formula & system & functional & result \\
\hline
clean copper (111) surface & HfI4 adsorbed on a full inhibitor layer of butylphosphonic acid (bound by BuPO3H2 → PC4H10O3* + ½ H2; 5.4 per nm²), 1.48 nm² cell & r2SCAN+rVV10 & shortest I–H distance between the molecule and an inhibitor (I in the molecule, H in the inhibitor) 3.24 Å; h(Hf) of the precursor above the uppermost heavy atom of the unperturbed layer 3.9 Å; adsorbate net charge from Bader analysis 0.04 e \\
TiN(100) (clean surface) & TiI4 adsorbed on a full inhibitor layer of aniline (bound by aniline → C6H6N* + ½ H2; 4.5 per nm²), less one molecule per cell,, 1.78 nm² cell & r2SCAN+rVV10 & shortest I–H distance between the molecule and an inhibitor (I in the molecule, H in the inhibitor) 3.22 Å; h(Ti) of the precursor above the uppermost heavy atom of the unperturbed layer 2.4 Å; adsorbate net charge from Bader analysis -0.27 e \\